SrCrCoPdP3 in Pnma
functional: PET-OMat, harmonic, on a structure that the potential relaxed and DFT didn't
lowest optical phonon at Γ (negative if imaginary) by a learned potential: 34 cm⁻¹
highest phonon at Γ without the LO shift by a learned potential: 378 cm⁻¹
lowest phonon among the waves that double the cell (negative if imaginary) by a learned potential: -14 cm⁻¹
most imaginary phonon (negative, or 0 if there is none) by a learned potential: -14 cm⁻¹
top of the phonon spectrum by a learned potential: 386 cm⁻¹

Y3S5 in P21
functional: PET-MAD, harmonic, on a structure that the potential relaxed and DFT didn't
lowest optical phonon at Γ (negative if imaginary) by a learned potential: 21 cm⁻¹
highest phonon at Γ without the LO shift by a learned potential: 415 cm⁻¹
lowest phonon among the waves that double the cell (negative if imaginary) by a learned potential: 11 cm⁻¹
most imaginary phonon (negative, or 0 if there is none) by a learned potential: 0 cm⁻¹
top of the phonon spectrum by a learned potential: 415 cm⁻¹
mean phonon frequency by a learned potential: 199 cm⁻¹

LaBiRuO5 in P21/c
functional: PET-OMat, harmonic, on a structure that the potential relaxed and DFT didn't
lowest optical phonon at Γ (negative if imaginary) by a learned potential: 35 cm⁻¹
highest phonon at Γ without the LO shift by a learned potential: 571 cm⁻¹
lowest phonon among the waves that double the cell (negative if imaginary) by a learned potential: 32 cm⁻¹
most imaginary phonon (negative, or 0 if there is none) by a learned potential: 0 cm⁻¹
top of the phonon spectrum by a learned potential: 572 cm⁻¹
mean phonon frequency by a learned potential: 279 cm⁻¹

SrMgIn2O5 in Cmcm
functional: PET-MAD, harmonic, on a structure that the potential relaxed and DFT didn't
lowest optical phonon at Γ (negative if imaginary) by a learned potential: 59 cm⁻¹
highest phonon at Γ without the LO shift by a learned potential: 651 cm⁻¹
lowest phonon among the waves that double the cell (negative if imaginary) by a learned potential: 37 cm⁻¹
most imaginary phonon (negative, or 0 if there is none) by a learned potential: 0 cm⁻¹
top of the phonon spectrum by a learned potential: 653 cm⁻¹
mean phonon frequency by a learned potential: 307 cm⁻¹

CoPtGa2Te6 in P21/m
functional: PET-MAD, harmonic, on a structure that the potential relaxed and DFT didn't
lowest optical phonon at Γ (negative if imaginary) by a learned potential: 17 cm⁻¹
highest phonon at Γ without the LO shift by a learned potential: 241 cm⁻¹
lowest phonon among the waves that double the cell (negative if imaginary) by a learned potential: -7 cm⁻¹
top of the phonon spectrum by a learned potential: 241 cm⁻¹

MoNi3As3 in Pmm2
functional: PET-MAD, harmonic, on a structure that the potential relaxed and DFT didn't
lowest optical phonon at Γ (negative if imaginary) by a learned potential: 21 cm⁻¹
highest phonon at Γ without the LO shift by a learned potential: 314 cm⁻¹
lowest phonon among the waves that double the cell (negative if imaginary) by a learned potential: 10 cm⁻¹
most imaginary phonon (negative, or 0 if there is none) by a learned potential: 0 cm⁻¹
top of the phonon spectrum by a learned potential: 326 cm⁻¹
mean phonon frequency by a learned potential: 182 cm⁻¹

BiTa2S7 in P21/m
functional: PET-MAD, harmonic, on a structure that the potential relaxed and DFT didn't
lowest optical phonon at Γ (negative if imaginary) by a learned potential: 25 cm⁻¹
highest phonon at Γ without the LO shift by a learned potential: 557 cm⁻¹
lowest phonon among the waves that double the cell (negative if imaginary) by a learned potential: 14 cm⁻¹
most imaginary phonon (negative, or 0 if there is none) by a learned potential: 0 cm⁻¹
top of the phonon spectrum by a learned potential: 558 cm⁻¹
mean phonon frequency by a learned potential: 209 cm⁻¹

Lu2Zn2O5 in Pnnm
functional: PET-MAD, harmonic, on a structure that the potential relaxed and DFT didn't
lowest optical phonon at Γ (negative if imaginary) by a learned potential: 57 cm⁻¹
highest phonon at Γ without the LO shift by a learned potential: 629 cm⁻¹
lowest phonon among the waves that double the cell (negative if imaginary) by a learned potential: 34 cm⁻¹
most imaginary phonon (negative, or 0 if there is none) by a learned potential: 0 cm⁻¹
top of the phonon spectrum by a learned potential: 643 cm⁻¹
mean phonon frequency by a learned potential: 290 cm⁻¹

CuMoO3 in P21/m
functional: PET-MAD, harmonic, on a structure that the potential relaxed and DFT didn't
lowest optical phonon at Γ (negative if imaginary) by a learned potential: -124 cm⁻¹
highest phonon at Γ without the LO shift by a learned potential: 990 cm⁻¹
lowest phonon among the waves that double the cell (negative if imaginary) by a learned potential: -124 cm⁻¹
most imaginary phonon (negative, or 0 if there is none) by a learned potential: -124 cm⁻¹
top of the phonon spectrum by a learned potential: 1018 cm⁻¹

La6NbNi in Pmmn
functional: PET-OMat, harmonic, on a structure that the potential relaxed and DFT didn't
lowest optical phonon at Γ (negative if imaginary) by a learned potential: 3 cm⁻¹
highest phonon at Γ without the LO shift by a learned potential: 258 cm⁻¹
lowest phonon among the waves that double the cell (negative if imaginary) by a learned potential: -74 cm⁻¹
most imaginary phonon (negative, or 0 if there is none) by a learned potential: -74 cm⁻¹
top of the phonon spectrum by a learned potential: 258 cm⁻¹

In2IrO5 in C2/m
functional: PET-OMat, harmonic, on a structure that the potential relaxed and DFT didn't
lowest optical phonon at Γ (negative if imaginary) by a learned potential: 7 cm⁻¹
highest phonon at Γ without the LO shift by a learned potential: 726 cm⁻¹
lowest phonon among the waves that double the cell (negative if imaginary) by a learned potential: 3 cm⁻¹
most imaginary phonon (negative, or 0 if there is none) by a learned potential: 0 cm⁻¹
top of the phonon spectrum by a learned potential: 756 cm⁻¹
mean phonon frequency by a learned potential: 339 cm⁻¹

HfGeAs2 in P21/m
functional: PET-MAD, harmonic, on a structure that the potential relaxed and DFT didn't
lowest optical phonon at Γ (negative if imaginary) by a learned potential: -6 cm⁻¹
highest phonon at Γ without the LO shift by a learned potential: 313 cm⁻¹
lowest phonon among the waves that double the cell (negative if imaginary) by a learned potential: -6 cm⁻¹
top of the phonon spectrum by a learned potential: 313 cm⁻¹

Al2TiTe5 in C2/m
functional: PET-OMat, harmonic, on a structure that the potential relaxed and DFT didn't
lowest optical phonon at Γ (negative if imaginary) by a learned potential: 18 cm⁻¹
highest phonon at Γ without the LO shift by a learned potential: 361 cm⁻¹
lowest phonon among the waves that double the cell (negative if imaginary) by a learned potential: 6 cm⁻¹
most imaginary phonon (negative, or 0 if there is none) by a learned potential: 0 cm⁻¹
top of the phonon spectrum by a learned potential: 363 cm⁻¹
mean phonon frequency by a learned potential: 144 cm⁻¹

InGe3N5 in Pm
functional: PET-MAD, harmonic, on a structure that the potential relaxed and DFT didn't
lowest optical phonon at Γ (negative if imaginary) by a learned potential: 67 cm⁻¹
highest phonon at Γ without the LO shift by a learned potential: 931 cm⁻¹
lowest phonon among the waves that double the cell (negative if imaginary) by a learned potential: 36 cm⁻¹
most imaginary phonon (negative, or 0 if there is none) by a learned potential: 0 cm⁻¹
top of the phonon spectrum by a learned potential: 932 cm⁻¹
mean phonon frequency by a learned potential: 436 cm⁻¹

BaPt2O5 in P-3m1
functional: PET-MAD, harmonic, on a structure that the potential relaxed and DFT didn't
lowest optical phonon at Γ (negative if imaginary) by a learned potential: -3 cm⁻¹
highest phonon at Γ without the LO shift by a learned potential: 679 cm⁻¹
lowest phonon among the waves that double the cell (negative if imaginary) by a learned potential: -12 cm⁻¹
most imaginary phonon (negative, or 0 if there is none) by a learned potential: -12 cm⁻¹
top of the phonon spectrum by a learned potential: 679 cm⁻¹

LaRuSiO5 in C2/c
functional: PET-OMat, harmonic, on a structure that the potential relaxed and DFT didn't
lowest optical phonon at Γ (negative if imaginary) by a learned potential: 38 cm⁻¹
highest phonon at Γ without the LO shift by a learned potential: 894 cm⁻¹
lowest phonon among the waves that double the cell (negative if imaginary) by a learned potential: 37 cm⁻¹
most imaginary phonon (negative, or 0 if there is none) by a learned potential: 0 cm⁻¹
top of the phonon spectrum by a learned potential: 904 cm⁻¹
mean phonon frequency by a learned potential: 392 cm⁻¹

Ag3NiNbO5 in P-1
functional: PET-OMat, harmonic, on a structure that the potential relaxed and DFT didn't
lowest optical phonon at Γ (negative if imaginary) by a learned potential: 32 cm⁻¹
highest phonon at Γ without the LO shift by a learned potential: 777 cm⁻¹
lowest phonon among the waves that double the cell (negative if imaginary) by a learned potential: 15 cm⁻¹
most imaginary phonon (negative, or 0 if there is none) by a learned potential: 0 cm⁻¹
top of the phonon spectrum by a learned potential: 782 cm⁻¹
mean phonon frequency by a learned potential: 274 cm⁻¹

ZrTi2Ni3As in Pmm2
functional: PET-OMat, harmonic, on a structure that the potential relaxed and DFT didn't
lowest optical phonon at Γ (negative if imaginary) by a learned potential: 66 cm⁻¹
highest phonon at Γ without the LO shift by a learned potential: 330 cm⁻¹
lowest phonon among the waves that double the cell (negative if imaginary) by a learned potential: 30 cm⁻¹
most imaginary phonon (negative, or 0 if there is none) by a learned potential: 0 cm⁻¹
top of the phonon spectrum by a learned potential: 330 cm⁻¹
mean phonon frequency by a learned potential: 185 cm⁻¹

Y2TiSnO6 in P21/m
functional: PET-MAD, harmonic, on a structure that the potential relaxed and DFT didn't
lowest optical phonon at Γ (negative if imaginary) by a learned potential: 19 cm⁻¹
highest phonon at Γ without the LO shift by a learned potential: 768 cm⁻¹
lowest phonon among the waves that double the cell (negative if imaginary) by a learned potential: 9 cm⁻¹
most imaginary phonon (negative, or 0 if there is none) by a learned potential: 0 cm⁻¹
top of the phonon spectrum by a learned potential: 848 cm⁻¹
mean phonon frequency by a learned potential: 330 cm⁻¹

Ga8Si in P2/c
functional: PET-MAD, harmonic, on a structure that the potential relaxed and DFT didn't
lowest optical phonon at Γ (negative if imaginary) by a learned potential: 24 cm⁻¹
highest phonon at Γ without the LO shift by a learned potential: 516 cm⁻¹
lowest phonon among the waves that double the cell (negative if imaginary) by a learned potential: 12 cm⁻¹
most imaginary phonon (negative, or 0 if there is none) by a learned potential: 0 cm⁻¹
top of the phonon spectrum by a learned potential: 516 cm⁻¹
mean phonon frequency by a learned potential: 154 cm⁻¹

GeNb2O7 in Pnma
functional: PET-MAD, harmonic, on a structure that the potential relaxed and DFT didn't
lowest optical phonon at Γ (negative if imaginary) by a learned potential: 37 cm⁻¹
highest phonon at Γ without the LO shift by a learned potential: 939 cm⁻¹
lowest phonon among the waves that double the cell (negative if imaginary) by a learned potential: 23 cm⁻¹
most imaginary phonon (negative, or 0 if there is none) by a learned potential: 0 cm⁻¹
top of the phonon spectrum by a learned potential: 955 cm⁻¹
mean phonon frequency by a learned potential: 386 cm⁻¹

CuSi2 in Pmma
functional: PET-MAD, harmonic, on a structure that the potential relaxed and DFT didn't
lowest optical phonon at Γ (negative if imaginary) by a learned potential: 16 cm⁻¹
highest phonon at Γ without the LO shift by a learned potential: 516 cm⁻¹
lowest phonon among the waves that double the cell (negative if imaginary) by a learned potential: -57 cm⁻¹
most imaginary phonon (negative, or 0 if there is none) by a learned potential: -57 cm⁻¹
top of the phonon spectrum by a learned potential: 516 cm⁻¹

CaLaO2 in P-3m1
functional: PET-MAD, harmonic, on a structure that the potential relaxed and DFT didn't
lowest optical phonon at Γ (negative if imaginary) by a learned potential: 12 cm⁻¹
highest phonon at Γ without the LO shift by a learned potential: 541 cm⁻¹
lowest phonon among the waves that double the cell (negative if imaginary) by a learned potential: 5 cm⁻¹
most imaginary phonon (negative, or 0 if there is none) by a learned potential: 0 cm⁻¹
top of the phonon spectrum by a learned potential: 541 cm⁻¹
mean phonon frequency by a learned potential: 244 cm⁻¹

Ge3Sb4 in P21/m
functional: PET-MAD, harmonic, on a structure that the potential relaxed and DFT didn't
lowest optical phonon at Γ (negative if imaginary) by a learned potential: 10 cm⁻¹
highest phonon at Γ without the LO shift by a learned potential: 295 cm⁻¹
lowest phonon among the waves that double the cell (negative if imaginary) by a learned potential: 6 cm⁻¹
most imaginary phonon (negative, or 0 if there is none) by a learned potential: 0 cm⁻¹
top of the phonon spectrum by a learned potential: 295 cm⁻¹
mean phonon frequency by a learned potential: 137 cm⁻¹

BaGa2TiO6 in R3m
functional: PET-MAD, harmonic, on a structure that the potential relaxed and DFT didn't
lowest optical phonon at Γ (negative if imaginary) by a learned potential: 27 cm⁻¹
highest phonon at Γ without the LO shift by a learned potential: 798 cm⁻¹
lowest phonon among the waves that double the cell (negative if imaginary) by a learned potential: 14 cm⁻¹
most imaginary phonon (negative, or 0 if there is none) by a learned potential: 0 cm⁻¹
top of the phonon spectrum by a learned potential: 798 cm⁻¹
mean phonon frequency by a learned potential: 348 cm⁻¹

Pt3S2 in Pmmm
functional: PET-MAD, harmonic, on a structure that the potential relaxed and DFT didn't
lowest optical phonon at Γ (negative if imaginary) by a learned potential: 4 cm⁻¹
highest phonon at Γ without the LO shift by a learned potential: 473 cm⁻¹
lowest phonon among the waves that double the cell (negative if imaginary) by a learned potential: 2 cm⁻¹
most imaginary phonon (negative, or 0 if there is none) by a learned potential: 0 cm⁻¹
top of the phonon spectrum by a learned potential: 473 cm⁻¹
mean phonon frequency by a learned potential: 218 cm⁻¹

YPtCrO5 in P212121
functional: PET-OMat, harmonic, on a structure that the potential relaxed and DFT didn't
lowest optical phonon at Γ (negative if imaginary) by a learned potential: 92 cm⁻¹
highest phonon at Γ without the LO shift by a learned potential: 659 cm⁻¹
lowest phonon among the waves that double the cell (negative if imaginary) by a learned potential: 54 cm⁻¹
most imaginary phonon (negative, or 0 if there is none) by a learned potential: 0 cm⁻¹
top of the phonon spectrum by a learned potential: 668 cm⁻¹
mean phonon frequency by a learned potential: 371 cm⁻¹

SrTiO in P2/c
functional: PET-OMat, harmonic, on a structure that the potential relaxed and DFT didn't
lowest optical phonon at Γ (negative if imaginary) by a learned potential: -6 cm⁻¹
highest phonon at Γ without the LO shift by a learned potential: 466 cm⁻¹
lowest phonon among the waves that double the cell (negative if imaginary) by a learned potential: -9 cm⁻¹
top of the phonon spectrum by a learned potential: 466 cm⁻¹

Y2NiSnSe6 in P21/c
functional: PET-OMat, harmonic, on a structure that the potential relaxed and DFT didn't
lowest optical phonon at Γ (negative if imaginary) by a learned potential: 59 cm⁻¹
highest phonon at Γ without the LO shift by a learned potential: 234 cm⁻¹
lowest phonon among the waves that double the cell (negative if imaginary) by a learned potential: 39 cm⁻¹
most imaginary phonon (negative, or 0 if there is none) by a learned potential: 0 cm⁻¹
top of the phonon spectrum by a learned potential: 234 cm⁻¹
mean phonon frequency by a learned potential: 127 cm⁻¹

BiPd2ZrS6 in Pm
functional: PET-MAD, harmonic, on a structure that the potential relaxed and DFT didn't
lowest optical phonon at Γ (negative if imaginary) by a learned potential: 11 cm⁻¹
highest phonon at Γ without the LO shift by a learned potential: 522 cm⁻¹
lowest phonon among the waves that double the cell (negative if imaginary) by a learned potential: -3 cm⁻¹
top of the phonon spectrum by a learned potential: 527 cm⁻¹

MoAgSi2 in P4/nmm
functional: PET-MAD, harmonic, on a structure that the potential relaxed and DFT didn't
lowest optical phonon at Γ (negative if imaginary) by a learned potential: 9 cm⁻¹
highest phonon at Γ without the LO shift by a learned potential: 437 cm⁻¹
lowest phonon among the waves that double the cell (negative if imaginary) by a learned potential: -24 cm⁻¹
most imaginary phonon (negative, or 0 if there is none) by a learned potential: -24 cm⁻¹
top of the phonon spectrum by a learned potential: 444 cm⁻¹

AuScO in P4/nmm
functional: PET-MAD, harmonic, on a structure that the potential relaxed and DFT didn't
lowest optical phonon at Γ (negative if imaginary) by a learned potential: 81 cm⁻¹
highest phonon at Γ without the LO shift by a learned potential: 521 cm⁻¹
lowest phonon among the waves that double the cell (negative if imaginary) by a learned potential: 38 cm⁻¹
most imaginary phonon (negative, or 0 if there is none) by a learned potential: 0 cm⁻¹
top of the phonon spectrum by a learned potential: 587 cm⁻¹
mean phonon frequency by a learned potential: 253 cm⁻¹